Calculated properties

When a single Ag adatom at an A step (with a square microfacet) of Re(0001) is calculated with transition-state theory on RPBE with r2SCAN+rVV10's prefactor (remark: the same calculation in r2SCAN+rVV10 missed its lab check on barriers; only a scale, as the barrier is under 3 kT), the k_terrace per path for hopping (T = 100 °C) is 9e+10 s⁻¹, the k_terrace per path for hopping (T = 250 °C) is 1.9e+11 s⁻¹ and the k_terrace per path for hopping (T = 400 °C) is 3e+11 s⁻¹.